DFT results

r²SCAN run on AgCrZrS4 (space group Imma) finished: splitting between the top valence band and the next same-spin band = 0.00 eV
r2SCAN+rVV10 run on C₆H₆BrNO (space group P2₁/c) finished: shortest C–H distance = 1.08 angstrom, shortest O–N distance = 1.29 angstrom, shortest C–N distance = 1.36 angstrom, closest C–C contact distance = 1.38 angstrom, shortest C–Br distance = 1.90 angstrom
r²SCAN run on VRh2 (space group Pnma) finished: computed bandgap = 0.00 eV
r²SCAN run on Y₄Ag₃In (space group R-3m) finished: reflectance (λ = 450 nm) = 38 %, reflectance (λ = 550 nm) = 42 %, reflectance (λ = 633 nm) = 47 %, reflectance (λ = 650 nm) = 47 %